DFT results

At the r2SCAN+U level, Cr5Cs12O16F7 in #5 (remark: the magnetic order is undecided) shows a magnetization M of 0.07 μB per atom.